Computed values

Task: estimate the r2SCAN result for Pd2TaAl (P4/mmm).
Answer: total DOS at the Fermi energy calculated with SOC 0.55 per eV per atom

Task: estimate the r²SCAN shifted to the HSE06 gap result for Eu(BH$_4$)$_2$ (Fdd2, orthorhombic).
Answer: a-axis refractive index at 589 nm 1.70, refractive index n along [010] at λ = 589 nm 1.72 and n (E ∥ c, λ = 589 nm) 1.74

Q: What does r2SCAN give for Mg$_3$Zn$_5$Ga$_6$ intermetallic (Pmmn, orthorhombic)?
A: The DOS(E$_F$) is 0.28 per eV per atom.

Q: What does r2SCAN give for Sr2Ag5In4 (Fmmm)?
A: The E$_f$ is -0.3 eV atom⁻¹.

Q: What does r2SCAN give for Sr$_2$RhTeO$_6$ (C2/m, monoclinic)?
A: The average volume per atom is 14 Å^3/atom.

Q: What does r2SCAN give for CaZrAs (P4/nmm)?
A: The DOS(E$_F$) is 0.24 per eV per atom.

Task: estimate the HSE06 result for C$_6$H$_9$NO$_4$ (P2$_1$2$_1$2$_1$, orthorhombic).
Answer: calculated E$_g$ 6.1 eV

Task: estimate the r2SCAN result for Mg2Rh5Ge (Pbam).
Answer: avg. Bader charge (Mg) 1.61 e, avg. Bader charge (Rh) -0.71 e and avg. Bader charge (Ge) 0.35 e

Task: estimate the r²SCAN+rVV10 result for Tl3PaSb3S8 (R-3m).
Answer: average volume per atom 27 Å^3/atom

Task: estimate the r2SCAN result for francium lithium sulfide (FrLi$_3$S$_2$) (C2/m, monoclinic).
Answer: average Bader volume of Fr 42.4 Å³, average Bader volume of Li 3.7 Å³ and average Bader volume of S 40.9 Å³

Q: What does r²SCAN+rVV10 give for barium silver scandium selenide (BaAgScSe$_3$) (Pnma, orthorhombic)?
A: The m*$_{DOS}$ (electrons) is 1.3 m₀, the conduction-band effective DOS at 300 K is 3.7e+19 cm^-3, the energy of the next conduction band above the lowest one is 0.00 eV, the hole effective mass m$_p$* is 0.61 m₀, the m$_h$* (DOS) is 0.72 m₀ and the N$_V$ (300 K) is 1.5e+19 cm^-3.

Q: What does r2SCAN give for magnesium rhodium phosphide (MgRhP) (Pnma, orthorhombic)?
A: The reflectivity at 450 nm is 39 %, the reflectivity at 550 nm is 38 %, the reflectivity at 633 nm is 47 % and the reflectivity at 650 nm is 50 %.

Q: What does r²SCAN+rVV10 give for C10H19NO6 (P1)?
A: The hull distance is 200 meV atom⁻¹, the cohesive energy of the solid is 4.39 eV atom⁻¹ and the calculated density is 1.54 g/cm³.

Task: estimate the r²SCAN+rVV10 shifted to the HSE06 gap result for francium potassium gold antimonide (FrK$_2$Au$_3$Sb$_2$) (R$\bar{3}$m, rhombohedral).
Answer: calculated energy difference ΔE (absorption onset minus band gap) 0.22 eV, direct-transition absorption onset at α = 10 × 10⁴ cm⁻¹ 2.03 eV, direct-transition absorption coefficient α(589 nm) 19 per μm and photovoltaic efficiency limit of a 0.5 μm film from direct optical transitions 26.5 %

Task: estimate the r²SCAN+rVV10 result for rubidium manganese tin sulfide (Rb$_2$MnSnS$_4$) (I$\bar{4}$, tetragonal).
Answer: hull distance 21 meV atom⁻¹, cohesive energy of the solid 3.72 eV atom⁻¹, calculated density 3.45 g/cm³ and formation energy per atom including spin-orbit coupling -1.102 eV atom⁻¹

Task: estimate the r2SCAN result for Ti$_2$MnFe$_3$ intermetallic (R$\bar{3}$m, rhombohedral).
Answer: volume-normalised absorption cross-section of a small spherical particle in water over 400–700 nm 13 μm²/μm³ and volume-normalised absorption cross-section of a small spherical particle in water over 700–1350 nm 3.6 μm²/μm³